{"formula": "CaPt₈P₂", "sg": "C2/m, monoclinic", "xc": "DFT-r2SCAN", "states at the Fermi level [per eV per atom]": 0.43}
{"formula": "CoSnGe", "sg": "F-43m", "xc": "DFT-r2SCAN", "states at the Fermi level [per eV per atom]": 0.48}
{"formula": "CsV₂I₈", "sg": "P-1, triclinic", "xc": "r2SCAN+U+rVV10", "states at the Fermi level [per eV per atom]": 0.58}
{"formula": "Ba₃Ca₂Ag₄", "sg": "C2/m, monoclinic", "xc": "DFT-r2SCAN", "states at the Fermi level [per eV per atom]": 0.71}